First-principles data

formula & space group & functional & ⟨V_Bader⟩(Mg) [Å³] & ⟨V_Bader⟩(Mn) [Å³] & ⟨V_Bader⟩(O) [Å³] \\
\hline
Mg5MnO6 & C2/m & r2SCAN+U & 4.5 & 9.2 & 13.9 \\